{"formula": "ZrMnGe", "sg": "P4/nmm", "xc": "r2SCAN with the RPA's correction", "RPA-corrected average energy of a set of vacancies [eV]": 2.43}
{"formula": "CoNiAl2", "sg": "Fm-3m", "xc": "r2SCAN with the RPA's correction", "RPA-corrected average energy of a set of vacancies [eV]": 1.22}
{"formula": "ScPt5Si", "sg": "P4/mmm, no. 123", "xc": "r2SCAN with the RPA's correction", "RPA-corrected average energy of a set of vacancies [eV]": 1.94}
{"formula": "MoPt2-type WPt2", "xc": "r2SCAN with the RPA's correction", "RPA-corrected average energy of a set of vacancies [eV]": 2.33}
{"formula": "YAu2", "sg": "I4/mmm", "xc": "r2SCAN with the RPA's correction", "RPA-corrected average energy of a set of vacancies [eV]": 1.73}
{"formula": "L12 Hf3Al", "xc": "r2SCAN with the RPA's correction", "RPA-corrected average energy of a set of vacancies [eV]": 2.29}
{"formula": "Co3GeSi5", "sg": "P3m1, no. 156", "xc": "r2SCAN with the RPA's correction", "RPA-corrected average energy of a set of vacancies [eV]": 1.18}
{"formula": "CaTmAu2", "sg": "Fm-3m, no. 225", "xc": "r2SCAN with the RPA's correction", "RPA-corrected average energy of a set of vacancies [eV]": 1.24}